At the DFT (r2SCAN) level, Y2PtZn5 [Cmcm] shows a ΔE_f of -0.58 eV per atom. According to DFT (r2SCAN), HfPd6Pt [P4/mmm] has a ΔE_f of -0.47 eV per atom. At the DFT (r2SCAN) level, OsNa₂O₅ [Cc] shows a ΔE_f of -1.41 eV per atom. According to r²SCAN+rVV10, Bi₆PbS₁₀ [R3̄m] has a ΔE_f of -0.45 eV per atom. At the DFT (r2SCAN) level, Nb2Cr3Ga [R-3m] shows a ΔE_f of -0.04 eV per atom. At the DFT (r2SCAN) level, SnZrRh₂ [I4/mmm] shows a ΔE_f of -0.84 eV per atom. At the DFT (r2SCAN) level, Au₅RuLa₈ [I4̄] shows a ΔE_f of -0.68 eV per atom. At the r²SCAN+rVV10 level, Bi₆In₂Ca₅ [Pbam] shows a ΔE_f of -0.78 eV per atom. According to DFT (r2SCAN), Ga₄NdNaS₈ [Fddd] has a ΔE_f of -1.22 eV per atom. At the DFT (r2SCAN) level, barium orthoborate (Ba₃(BO₃)₂) [Pnnm] shows a ΔE_f of -2.96 eV per atom. At the DFT (r2SCAN) level, Co₅Fe₃ [C2] shows a ΔE_f of -0.13 eV per atom. According to r²SCAN+rVV10, TbLa₂K₃Se₆ [C2/m] has a ΔE_f of -2.08 eV per atom.